DFT results

crystal; symmetry; method; DOS within ~0.2 eV of E_F [states/eV per atom]
hcp hafnium metal; P6₃/mmc; PBEsol+SOC; 0.809